Computed values

formula, symmetry, system, theory, directionally averaged hole effective mass (harmonic mean) [m_0]
ScSi2TaO8, I-4m2, +0.75% biaxial strain in the (110) plane, rSCAN, 2.459
HfSiO4, I41/amd, -, LAK, 2.463